First-principles data

LDA gives beta-acetonitrile (C₂H₃N) (3 GPa) a calculated lowest direct bandgap of 6.198 eV.